Computed values

* amorphous indium gallium zinc oxide with an atomic ratio of In:Ga:Zn = 4:2:3, In atom (bonded to 4 O; 3.08 Å from the defect) at an O vacancy holding two H (charge +2; as one H on metal and a hydroxyl; the missing O was bonded to 1 In, 1 Ga and 2 Zn; nearest metals Ga at 1.8 Å, Zn at 2.1 Å, In at 2.5 Å, Zn at 2.9 Å and Zn at 3.5 Å): LAK on r2SCAN geometries (remark: such values missed their lab check, which had only other elements; a learned potential made the glass) quadrupole coupling C_Q of ¹¹⁵In 355 MHz
* isolated neutral Ti–Tc diatomic system, lowest state found, head-on (180° c.m. scattering), c.m. energies: scalar-relativistic PBE0 (remark: not checked against measurements) distance of closest approach (at 1 eV) 1.494 Å, distance of closest approach (at 3 eV) 1.448 Å, distance of closest approach (at 10 eV) 1.347 Å, distance of closest approach (at 30 eV) 1.201 Å, distance of closest approach (at 100 eV) 0.994 Å, distance of closest approach (at 300 eV) 0.797 Å
* amorphous ternary oxide containing indium and gallium in a mole ratio of 1 to 1, O atom (bonded to 1 In and 2 Ga; 3.66 Å from the defect) at interstitial H (charge +1; as a hydroxyl; nearest metals In at 2.6 Å, In at 2.7 Å, Ga at 2.8 Å, In at 2.8 Å and Ga at 2.9 Å): HSE06 on r2SCAN geometries (remark: such values missed their lab check; a learned potential made the glass) quadrupole coupling C_Q of ¹⁷O 6.11 MHz
* Ru(0001) clean surface, reaction Hf(NMe2)4 → Hf(NMe2)3* + NMe2* (dissociative adsorption), 1.01 nm² simulation cell: RPBE//r2SCAN+rVV10 (remark: r2SCAN+rVV10 missed its lab check on barriers; crowded by its periodic images) activation barrier (from the adsorbed state) 0.64 eV, transition-state energy (relative to the separated reactants) 1.00 eV, reverse barrier 0.08 eV, overall barrier (largest rise from any state to a later one) 1.00 eV
* reaction SiCl2OCH(CH2N(CH3)2)(CH3)* → dmap* + SiCl2* on Ni/Si-terminated NiSi(010) (axes b < a < c), dmap: 1-dimethylamino-2-propoxide: r2SCAN+rVV10//rev-vdW-DF2 (remark: the same calculation in rev-vdW-DF2 missed its lab check; the surface itself rearranges) activation barrier from the adsorbed reactant 0.73 eV
* an N dangling bond (backed by three Si) with added H near the interface of Si3N4 on Si(111), 5.1 Å into the amorphous Si3N4 from interface 1: HISS (remark: one site in one model; a lower structure may be missing; not checked against measurements) passivation reaction energy (negative if exothermic) exchanging atoms with H2 molecules (Fermi level at mid-gap of Si) -0.71 eV
* bare Cu(111), ordered monolayer of the thiol C10H5F17S (R-SH → RS* + ½ H2, R = 1H,1H,2H,2H-perfluorodecyl), 3.64 molecules per nm², 2 per cell: rev-vdW-DF2 (remark: this kind of calculation missed its lab check; without the metal adatoms that real thiolates bind) monolayer thickness (from the uncoated surface's top atom to the molecules', not counting H) 14.3 Å
* gaseous NiHI, name: hydridoiodonickel: ωB97X-D3(BJ) harmonic wavenumber (mode 1 of 3 in ascending order) 261 cm-1, harmonic wavenumber (mode 2 of 3 in ascending order) 316 cm-1, harmonic wavenumber (mode 3 of 3 in ascending order) 1925 cm-1
* gas-phase dissociative electron attachment e⁻ + Ni(EtCp)H → NiH + EtCp⁻: ωB97M-V//ωB97X-D3(BJ) (remark: not checked against measurements) thermochemical threshold energy at 0 K 1.00 eV
* amorphous indium gallium zinc oxide with an atomic ratio of In:Ga:Zn = 3:1:2, In atom (neighbours O at 2.05, 2.11, 2.17, 2.21 and 2.25 Å; nearest metal Zn at 3.09 Å; 4.68 Å from the defect) at an O vacancy (charge +1; the missing O was bonded to 2 In, 1 Ga and 1 Zn; nearest metals In at 1.7 Å, In at 1.9 Å, Ga at 2.2 Å, Zn at 3.0 Å and Ga at 3.4 Å): LAK on r2SCAN geometries (remark: a learned potential made the glass; it may ionize in a larger cell; this form is never the stable one in HSE06) net s spin on the atom (in its PAW sphere) 0.002 electrons, net p spin on the atom (in its PAW sphere) 0.000 electrons, net d spin on the atom (in its PAW sphere) 0.000 electrons
* bare RuAl (110) substrate, surface Al atom (bonded to 6 Ru and 2 Al, and to F of the adsorbate; 0.2 Å above the adsorbate-free surface's top heavy atom; one of 2 alike) beside intact adsorbed SiF4, coverage 1.00 × 10¹⁴ cm⁻²: RPBE ΔSCF on r2SCAN+rVV10 geometries (remark: its lab check passed, but had no case like this; partly dissociated, with a bond stretched by over 18%; its calibration, in a metal, may not carry over; at best metastable, as a reacted form is lower) core-level Al 2p3/2 binding energy (from the Fermi level, calibrated to one measured line) 72.44 eV
* amorphous indium gallium zinc oxide with an atomic ratio of In:Ga:Zn = 4:1:1, In atom (bonded to 6 O; 2.72 Å from the defect) at interstitial H (charge +1; as a hydroxyl; nearest metals In at 2.7 Å, Ga at 2.7 Å, In at 2.7 Å, In at 2.8 Å and In at 2.9 Å): r²SCAN (remark: such values missed their lab check, which had only other elements; a learned potential made the glass) quadrupole coupling C_Q of ¹¹⁵In 218 MHz, field-gradient asymmetry η 0.81
* polar Pca2_1 Hf0.5Zr0.5O2(111) slab between the (0001) faces of two ruthenium electrodes shorted together, 6 cation planes thick, ordered alloy, hcp Ru strained to fit the film, abrupt single-domain model, polarization counted from cubic fluorite, with 1/4 O removed for each outermost cation at its top interface, polarized away from the top interface: TASK on r2SCAN+rVV10 geometries (remark: not checked against measurements) shift of the top interface's electron barrier from the stoichiometric interface's -0.16 eV
* Ge, (F_i–F_i) defect complex, lowest-energy configuration for each charge state: HSE06 change in formation energy at a hydrostatic volume change of -1.5% (charge 0) 121 meV, change in formation energy at a hydrostatic volume change of +1.5% (charge 0) -116 meV, change in formation energy at -2% biaxial strain in the (001) plane in the most favourable orientation (charge 0) 113 meV, change in formation energy at +2% biaxial strain in the (001) plane in the most favourable orientation (charge 0) -384 meV, change in formation energy at -1% strain under uniaxial stress along [110] in the most favourable orientation (charge 0) 8 meV, change in formation energy at +1% strain under uniaxial stress along [110] in the most favourable orientation (charge 0) -178 meV
* Na interstitial in a-Si4O5N2, net charge 0, mean of per-cell minimum-energy sites: HSE06 on r2SCAN geometries (remark: not checked against measurements; a learned potential made the glass; charge or spin leaves the guest in some cells) solution energy (against a free Na atom) -1.82 eV
* yttrium-doped Hf0.5Zr0.5O2, monoclinic P21/c polymorph, 6.25% cation-site substitution, 1.56% of O sites vacant as compensation, epitaxially strained to the (001) plane of the polar phase at +2% biaxial strain, in its own lowest-energy orientation, single Hf15Zr15Y2O63 SQS: r²SCAN (remark: not checked against measurements) energy relative to the polar Pca21 film -77.5 meV per formula unit
* gas-phase ligand exchange Pt(MeCp)(CH3)3 + AlH(CH3)2 → PtH(MeCp)(CH3)2 + Al(CH3)3: transition-state theory with Eckart tunneling on PBE0-D3(BJ)//ωB97X-D3(BJ) (remark: not checked against measurements) log10 of the rate constant in cm³ molecule⁻¹ s⁻¹ (100 °C, high-pressure limit) -20.6, log10 of the rate constant in cm³ molecule⁻¹ s⁻¹ (200 °C, high-pressure limit) -19.7, log10 of the rate constant in cm³ molecule⁻¹ s⁻¹ (300 °C, high-pressure limit) -19.1, log10 of the rate constant in cm³ molecule⁻¹ s⁻¹ (400 °C, high-pressure limit) -18.6
* otherwise clean GaN(11-20), reaction NH3(g) + H* → NH2* + H2(g) (exchange with a surface group; the molecule's H atom bonds to the surface group's H atom, and the rest of the molecule stays on the surface) at a surface Ga atom, 1.14 nm² cell: HSE06-D3(BJ)//r2SCAN+rVV10 (remark: not checked against measurements; a higher saddle may lie on the way; the barrier may be largely the molecule's release from another site; the saddle covers only a later part of the step) activation barrier (from the adsorbed state) 1.79 eV, transition-state energy (relative to the separated reactants) -0.14 eV, reverse barrier (from the adsorbed products) 0.06 eV, overall barrier (largest rise from any state to a later one, desorption included) 1.82 eV
* reaction Ti(N(CH3)2)3Cp(g) + 3 Al(C2H5)3(g) → Al3Ti(s) + 3 CH3NCH2(g) + 23/2 C2H4(g) + 7/2 H2(g): ωB97M(2) with measured sublimation enthalpies and rev-vdW-DF2's formation energy of the solid (remark: the same calculation in ωB97M-V missed its lab check) reaction enthalpy at 298 K 11.32 eV
* SiOₓ glass (x = 1.5, simulated as Si44O66), reaction Si-Si + HF → Si-F + H-Si of one molecule with one Si-Si bond, at one representative 2.32 Å bond, attacked Si coordinated to 3 O and 1 Si, leaving Si coordinated to 2 O and 2 Si at 97°, 109° and 130° to that bond: PBE0-D3(BJ) on r2SCAN+rVV10 geometries (remark: barely checked against measurements; the glass is a bond-switching model; other bonds change too; probably about 0.2 eV too low, to judge by coupled cluster on molecules; the highest of 2 saddles; leaves out any barrier to the bond's final parting; a higher saddle may lie on the way) transition-state energy (relative to the free gas and the empty glass) 1.53 eV, activation barrier (from the molecule's lowest state beside the bond) 1.52 eV
* low-density non-crystalline InGaZnO4 (mass density 5.53 g/cm³), H atom (neighbours Ga at 1.72 Å (which has 3 O), Zn at 1.79 Å (3 O); nearest O at 2.72 and 2.74 Å) at an O vacancy holding one H (charge -1; as H on metal; the missing O was bonded to 2 In, 1 Ga and 1 Zn; nearest metals Zn at 1.9 Å, Ga at 2.0 Å, In at 2.6 Å, In at 2.8 Å and Ga at 3.2 Å): LAK on r2SCAN geometries (remark: such values missed their lab check, which had only other elements; a learned potential made the glass; metals trap two of the electrons, and in HSE06 such forms are almost never as stable as charge +1) quadrupole coupling C_Q of ²H 0.072 MHz, field-gradient asymmetry η 0.06
* isolated neutral Rh–Ag diatomic system, lowest unrestricted SCF solution located: scalar-relativistic r2SCAN (remark: spin-contaminated, so the true ground state's may differ) net number of unpaired spins (0.6 Å apart) 0.00, net number of unpaired spins (1.2 Å apart) 2
* bare W(110), reaction Hf(NEtMe)4 → C12H31HfN4* + H* (by C-H scission; Hf(NEtMe)4 = tetrakis(ethylmethylamido)hafnium) at a full inhibitor layer of pyridine (bound by pyridine → C5H4N* + ½ H2; 4.7 per nm²), less one molecule per cell,, 1.48 nm² cell, gas at 10 Pa: transition-state theory on rev-vdW-DF2//r2SCAN+rVV10 (remark: not checked against measurements; the inhibitors move aside, over an unknown barrier; with estimated vibrations) Arrhenius activation energy of the reaction from the adsorbed state (250 °C) 1.47 eV, log10 of the rate constant of the reaction from the adsorbed state in s⁻¹ (250 °C) -4.8, log10 of the reverse rate constant in s⁻¹ (250 °C) 3.6, log10 of the reaction probability per collision (250 °C) -17.3
* an isolated pair of neutral Be and In atoms, lowest electronic state found, head-on collision, by centre-of-mass energy: scalar-relativistic CCSD(T) (remark: not checked against measurements) distance of closest approach (at 1000 eV) 0.3658 Å, distance of closest approach (at 3000 eV) 0.228 Å